DFT results

Crystal	Symmetry	System	Theory	Remark	Result
Ti2InZn	P4/mmm, #123	-	WC	-	average volume per atom 16.8 Å^3/atom
Sr2ScNbO6	C2/m, #12	+2.4% shear strain between [001] and [010]	DFT-PBEsol	without LO-TO splitting	highest-frequency Γ mode without LO–TO splitting 806 cm^-1
La2CuSi	Amm2, #38	-	SevenNet-0 (machine-learned potential)	without LO-TO splitting	highest-frequency Γ mode without LO–TO splitting 227 cm^-1
La2AlCd	P4/mmm, #123	on the lattice of La2InCd	DFT-PBEsol	-	lowest zone-centre optic mode frequency (negative when imaginary) 72.13 cm^-1
GaAlBAs3	C2221, #20	-	DFT (LDA)	-	ΔHf -0.19 eV atom⁻¹
Ag2AuIn	P4/mmm, #123	-	DFT-r2SCAN	-	ΔHf -0.11 eV atom⁻¹
CsSrTlCl6	P312	-	HSE12	-	computed band gap 4.22 eV
Nb4Cr	R-3m, #166	-	DFT-HSE06	-	average volume per atom 16.5 Å^3/atom
Ge2MnSe4	R-3m, #166	at 2 GPa	rVV10	-	total magnetic moment per atom 0.39 Bohr magnetons per atom
Ta2Se	P4/nmm, #129	+0.8% uniaxial strain along [100]	DFT-r2SCAN	-	D(E) averaged from about 0.2 eV below to about 0.2 eV above EF 0.591 states/eV per atom
Ta2CN	Cmc21	-	MS2	-	computed band gap 0.00 eV
Nb2N	P42/mnm, #136	-	LDA (VWN)	-	D(E) averaged from about 0.2 eV below to about 0.2 eV above EF 0.693 states/eV per atom
InAl3AsSb3	R3m, #160	-	PET-OMAD-S (machine-learned potential)	without LO-TO splitting	highest-frequency Γ mode without LO–TO splitting 344 cm^-1
CaPd2AgZn2	P-3m1, #164	-	SevenNet-l3i5 (machine-learned potential)	-	bulk modulus K 70 GPa
Ru2Rh4In5Ga	I4mm, #107	+3% uniaxial strain along [110]	DFT-r2SCAN	-	D(E) averaged from about 0.4 eV below to about 0.4 eV above EF 0.395 states/eV per atom; strain energy 6.430 meV per atom; uniaxial stress (+ tensile, − compressive) 4.134 GPa
SrCaGa	P4/nmm, #129	-	DFT-HSE06	-	computed band gap 0.00 eV
BaCaS4	P2/c, #13	-	DFT-HSE06	-	calculated density 3.170 g/cm^3; mean NN distance 2.414 angstrom; cell parameter a 8.952 angstrom; cell length b 4.628 angstrom; cell parameter along the c axis 8.743 angstrom; lattice angle β of the conventional cell 117.9 degrees
InTaO4	C2/m, #12	+1.5% uniaxial strain along [010], other dimensions held	DFT-PBEsol	-	lowest zone-centre optic mode frequency (negative when imaginary) 59.57 cm^-1; average ε∞ 4.296; long-wavelength index of refraction (isotropic average) 2.073
IrNiCu	I4mm, #107	at 10 GPa	DFT (LDA)	-	lowest zone-centre optic mode frequency (negative when imaginary) 159.0 cm^-1
Sc2AgF8	C2/m, #12	-	DFT-PBEsol	-	bulk modulus K 76 GPa
SiGe	R-3m, #166	-1.5% biaxial strain in the (0001) plane	DFT-PBEsol	-	strain energy 6.006 meV per atom; average in-plane stress (σxx + σyy)/2 (tensile > 0) -3.086 GPa
BSF	P21/m	-	HSE06+D3	-	cell parameter a 5.154 angstrom; cell length b 3.055 angstrom; cell parameter along the c axis 6.060 angstrom; calculated density 2.172 g/cm^3; mean NN distance 1.543 angstrom; lattice angle β of the conventional cell 97.63 degrees
W2Se3Te	P3m1, #156	+3% biaxial strain in the (0001) plane	r2SCAN+rVV10	-	average volume per atom 22.8 Å^3/atom
Sr4RuN4	C2/c, #15	-	DFT-r2SCAN	-	D(E) averaged from about 0.4 eV below to about 0.4 eV above EF 0.407 states/eV per atom; maximum phonon frequency at Γ (simulation cell) 640.6 cm^-1